{"compound": "HfZrO₄", "space_group": "#7", "system": "magnesium replacing hafnium paired with tantalum replacing hafnium, polar orthorhombic phase, Hf and Zr in alternate (001) planes, charge -2, spin 1/2, about C1 symmetry, nucleus: Zr with 7 O at 2.04 to 2.27 Å, 3.41 Å from the atom with the most spin", "method": "PBEsol on HSE06 geometries", "remark": "not checked against measurements", "quadrupole coupling eQVzz/h of ⁹¹Zr [MHz]": -20.9}